Simulation summary

m-hafnium dioxide, N-vacancy pair (NO–VO), O sites with 3 Hf ligands, mean bond length 2.08 Å, and 3 Hf ligands, mean bond length 2.08 Å, net spin moment 1 μB when the charge is +2 and 0 μB when it is +1, metastable geometry at charge +1 by DD-r2SCAN (remark: one charge is never the lowest (negative U); the host also self-traps holes; such barriers missed their lab check, and real ones can be far lower) → hole capture barrier from Marcus theory (initial charge state +1) 0.26 eV